Computed values

A neutral vacant N site in tetragonal MoNTi (No. 129) (pure-element reservoirs, 24-atom supercell) was studied in PET-OMAD-S (machine-learned potential), where its formation energy equals 3.24 eV.
Neutral antisite Ge on the Ga sublattice in tetragonal GaGeLaZn₂ (No. 129) (pure-element reservoirs, 40-atom supercell) was studied in PBEsol, where its formation energy equals 0.28 eV.
A neutral Ga vacancy (7-fold site) in BaCoGa4 (Pmma) (24-atom cell, from the pure elements) was studied in HSE06 (remark: doubtful: it includes the strain energy of another functional's geometry), where its formation energy equals 1.45 eV.
A neutral Ga-on-Pt antisite (site 3 of 4) in FePt9Ga2 (P4/mmm) (48-atom cell, from the pure elements) was studied in r²SCAN+rVV10 (remark: not the ground state; doubtful: it includes the strain energy of another functional's geometry), where its formation energy equals -0.82 eV.
Within vdW-DF3-opt1, a neutral vacant S site (3-fold site) in tetragonal PdS₈Ti₄ (No. 119) (pure-element reservoirs, 26-atom supercell) is found to have a formation energy of 2.52 eV.
Within PBEsol, a neutral Se vacancy (site 1 of 2) in ScSe (P63/mmc) (32-atom cell, Sc-rich) is found to have a formation energy of 0.62 eV.
Within PET-OMAD-S (machine-learned potential), a neutral vacant Ru site (14-fold site) in orthorhombic Hf₅Ru₆Sn (No. 71) (pure-element reservoirs, 24-atom supercell) is found to have a formation energy of 1.97 eV.
Within WC, a neutral vacant As site (site 4 of 5) in monoclinic AlAs₅Ga₅P (No. 8) (pure-element reservoirs, 36-atom supercell) (remark: doubtful: it includes the strain energy of another functional's geometry) is found to have a formation energy of 3.13 eV.
A neutral vacant Mg site in tetragonal Bi₃Mg₄Rb (No. 123) (pure-element reservoirs, 32-atom supercell) was studied in optB86b-vdW (remark: doubtful: it includes the strain energy of another functional's geometry), where its formation energy equals 1.51 eV.
Within r²SCAN+rVV10, a neutral vacant Fe site in tetragonal CuFeGa₂Hf₂Ir₂ (No. 115) (pure-element reservoirs, 32-atom supercell) (remark: doubtful: it includes the strain energy of another functional's geometry) is found to have a formation energy of -0.34 eV.
Within r2SCAN, a neutral vacant Ir site (next to 12 Ir) in cubic Ir₇Pt (No. 225) (supercell of 32 atoms, under iridium-rich conditions) is found to have a formation energy of 1.89 eV.
A neutral Co vacancy in CaCo3B2 (P6/mmm) (36-atom cell, from the pure elements) was studied in r²SCAN+rVV10, where its formation energy equals 2.20 eV.